Calculated properties

Formula & Case & Method & Remark & Result \\
\hline
bare tetragonal SrTiO3(001), TiO2-ended & ordered monolayer of the sulfonic acid C12H26O3S (R-SO3H → RSO3* + H*, R = dodecyl, H* on a surface anion), surface density 4.95 molecules per nm², 3 in each cell & BEEF-vdW on rev-vdW-DF2 geometries & not checked against measurements & per-molecule reaction energy ΔE$_r$ (from the uncoated surface and gaseous reactant, ΔE$_r$ < 0 favorable) -2.31 eV \\
adsorbate-free Ta(110) surface & ordered monolayer of the alkyne C8H6 (R-C≡CH → RCC* + ½ H2, R = phenyl), surface density 5.21 molecules per nm², 2 in each cell & BEEF-vdW on rev-vdW-DF2 geometries & not checked against measurements & per-molecule reaction energy ΔE$_r$ (from the uncoated surface and gaseous reactant, ΔE$_r$ < 0 favorable) -3.17 eV; work function of the unfunctionalized surface 5.01 eV \\